Calculated properties

We ran ωB97M-V//r²SCAN+rVV10 on the reaction In* + 3 F* + 2 Al(CH3)3(g) → In vacancy + InF(CH3)2(g) + 2 AlF(CH3)2(g) at a top In atom (originally bonded to 3 O and 3 F) on fluorinated bixbyite In2O3(111) with 3.4 F/nm² (simulation cell with a 1.78 nm² cross-section parallel to the surface) (remark: r2SCAN+rVV10 missed its lab check on which materials etch) and found that its overall reaction energy, normalized per atom removed is 3.64 eV. We ran HSE06-D3(BJ)//r²SCAN+rVV10 on the reaction Al* + 3 F* + 2 HNMe2(g) → AlF(NMe2)2(g) + 2 HF(g) at the added Al atom (originally bonded to 5 F) on α-AlF3(01-12) decorated with a single added AlF3 unit (simulation cell with a 1.92 nm² cross-section parallel to the surface) (remark: r2SCAN+rVV10 missed its lab check on which materials etch) and found that its overall reaction energy, normalized per atom removed is 5.07 eV. When the reaction Hf* + 4 F* + 4 SiCl4(g) → Hf vacancy + HfCl4(g) + 4 SiFCl3(g) at a top Hf atom (originally bonded to 5 F and 1 O) on amorphous-phase HfO2, θ(F) = 6.7 nm⁻² (simulation cell with a 1.19 nm² cross-section parallel to the surface) is calculated with HSE06-D3(BJ)//r²SCAN+rVV10 (remark: r2SCAN+rVV10 missed its lab check on which materials etch; one patch of a glass that a learned potential made; the surface is metastable, as it has a lower form), the overall reaction energy, normalized per atom removed is 2.74 eV. We ran rev-vdW-DF2//r²SCAN+rVV10 on the reaction Mg* + 2 F* + 2 SiH4(g) → Mg vacancy + MgH2(g) + 2 SiH3F(g) at a top Mg atom (originally bonded to 5 F) on (110) surface of MgF2 (simulation cell with a 1.58 nm² cross-section parallel to the surface) (remark: r2SCAN+rVV10 missed its lab check on which materials etch) and found that its overall reaction energy, normalized per atom removed is 6.59 eV. We ran RPBE//r²SCAN+rVV10 on the etch reaction MnCl2(s) + Hacac(g) → MnCl(acac)(g) + HCl(g) of MnCl2 (bulk) (space group R-3m) (remark: only r2SCAN+rVV10 has a lab check's verdict) and found that its overall reaction energy, normalized per atom removed is 0.90 eV. We ran rev-vdW-DF2//r²SCAN+rVV10 on the etch reaction LaF3(s) + en(g) → LaF3(en)(g) (en = ethylenediamine) of LaF3 (bulk) (space group P-3c1) (remark: only r2SCAN+rVV10 has a lab check's verdict) and found that its overall reaction energy, normalized per atom removed is 2.45 eV. When the reaction Ga* + 3 F* + 2 CH3OH(g) → Ga vacancy + GaF(OCH3)2(g) + 2 HF(g) at a top Ga atom (originally bonded to 5 F) on fivefold site of GaF3(01-12) (simulation cell with a 2.01 nm² cross-section parallel to the surface) is calculated with HSE06-D3(BJ)//r²SCAN+rVV10 (remark: r2SCAN+rVV10 missed its lab check on which materials etch), the overall reaction energy, normalized per atom removed is 4.69 eV. We ran RPBE//r²SCAN+rVV10 on the reaction Ga* + 3 F* + Htfac(g) → Ga vacancy + GaF2(tfac)(g) + HF(g) (tfac = trifluoroacetylacetonate) at a top Ga atom (originally bonded to 3 F and 2 O) on surface-fluorinated β-Ga2O3(010), 11.6 F nm⁻² (simulation cell with a 1.37 nm² cross-section parallel to the surface) (remark: r2SCAN+rVV10 missed its lab check on which materials etch; the surface is metastable, as it has a lower form) and found that its overall reaction energy, normalized per atom removed is 1.64 eV. When the reaction Al* + 3 HCOOH(g) → Al vacancy holding 3 H + Al(HCOO)3(g) at a top Al atom (originally bonded to 3 O) on bare a-Al2O3 (simulation cell with a 1.11 nm² cross-section parallel to the surface) is calculated with HSE06-D3(BJ)//r²SCAN+rVV10 (remark: r2SCAN+rVV10 missed its lab check on which materials etch; one patch of a glass that a learned potential made), the overall reaction energy, normalized per atom removed is -2.61 eV. We ran ωB97M-V//r²SCAN+rVV10 on the reaction Sc* + 3 F* + 3 Si(CH3)3(OCH3)(g) → Sc vacancy + Sc(OCH3)3(g) + 3 SiF(CH3)3(g) at a top Sc atom (originally bonded to 5 F) on ScF3(100) at its fivefold site (1.62 nm² cell) (remark: r2SCAN+rVV10 missed its lab check on which materials etch; the vacancy's form may be peculiar to r2SCAN+rVV10) and found that its overall reaction energy, normalized per atom removed is 5.50 eV. We ran rev-vdW-DF2//r²SCAN+rVV10 on the reaction Y* + 3 F* + 3 SiH4(g) → Y vacancy + YH3(g) + 3 SiH3F(g) at a top Y atom (originally bonded to 8 F) on (010) surface of YF3 (simulation cell with a 1.66 nm² cross-section parallel to the surface) (remark: r2SCAN+rVV10 missed its lab check on which materials etch) and found that its overall reaction energy, normalized per atom removed is 9.70 eV. When the reaction Ni* + 2 Cl* + 2 HBr(g) → Ni vacancy + NiBr2(g) + 2 HCl(g) at a top Ni atom (originally bonded to 5 Cl) on (10-14) surface of NiCl2 (simulation cell with a 1.44 nm² cross-section parallel to the surface) is calculated with RPBE//r²SCAN+rVV10 (remark: r2SCAN+rVV10 missed its lab check on which materials etch), the overall reaction energy, normalized per atom removed is 1.05 eV. When the etch reaction CuCl2(s) + 2 H2(g) → CuH2(g) + 2 HCl(g) of bulk CuCl2 (space group C2/m) is calculated with RPBE//r²SCAN+rVV10 (remark: only r2SCAN+rVV10 has a lab check's verdict), the overall reaction energy, normalized per atom removed is 2.78 eV. When the reaction Ti* + 4 F* + Sn(acac)2(g) → Ti vacancy + TiF3(acac)(g) + SnF(acac)(g) at a top Ti atom (originally bonded to 4 O and 2 F) on fluorinated anatase TiO2(101) surface bearing 10.3 F per nm² (simulation cell with a 1.16 nm² cross-section parallel to the surface) is calculated with rev-vdW-DF2//r²SCAN+rVV10 (remark: r2SCAN+rVV10 missed its lab check on which materials etch), the overall reaction energy, normalized per atom removed is 2.68 eV. We ran HSE06-D3(BJ)//r²SCAN+rVV10 on the reaction Zn* + 2 F* + 2 Sn(acac)2(g) → Zn vacancy + Zn(acac)2(g) + 2 SnF(acac)(g) at a top Zn atom (originally bonded to 5 F) on (110) surface of ZnF2 (simulation cell with a 1.65 nm² cross-section parallel to the surface) (remark: r2SCAN+rVV10 missed its lab check on which materials etch) and found that its overall reaction energy, normalized per atom removed is 2.03 eV. We ran RPBE//r²SCAN+rVV10 on the reaction Zr* + 4 F* + 4 CH3OH(g) → Zr vacancy + Zr(OCH3)4(g) + 4 HF(g) at a top Zr atom (originally bonded to 6 F) on β-ZrF4(100) surface (simulation cell with a 1.54 nm² cross-section parallel to the surface) (remark: r2SCAN+rVV10 missed its lab check on which materials etch) and found that its overall reaction energy, normalized per atom removed is 2.78 eV.